Computed values

According to GGA-PBEsol, the band of the Hf-O stretch of OH bonded to Hf (mixed with the Hf-O stretch of O bonded to Hf and Ti; Hf-O stretch of OH bonded to Hf and Ti; one mode per cell) at the reacting site after the step Hf-O-H* + TiCl4 → Hf-O-TiCl3* + HCl (earlier: HfCl4 binds at O-H and loses Cl as HCl, then H2O replaces the grafted group's Cl with OH, releasing HCl (three times)) on hydroxylated (101) face of α-cristobalite SiO2 with 4.9 OH nm⁻² present as single silanols (1.6 nm² cell) (remark: the product may have lower forms) has an average length of the bonds undergoing the stretching vibration of 1.959 Å.

At the GGA-PBEsol level, the band of the antisymmetric C-H stretch of CH3 bonded to N (the lower in wavenumber of 2 such; 2 modes per cell) at the reacting site before the step N-Hf(NH2)(NEtMe)2* + NH3 → N-Hf(NH2)2(NEtMe)* + HNEtMe (earlier: Hf(NEtMe)4 binds at N-H and loses NEtMe as HNEtMe, then NH3 replaces the grafted group's NEtMe with NH2, releasing HNEtMe) on β-phase Si3N4 (0001) surface with areal densities of 6.0 NH2/nm² and 6.0 NH/nm² (1.5 nm² cell) shows an average length of the bonds undergoing the stretching vibration of 1.114 Å.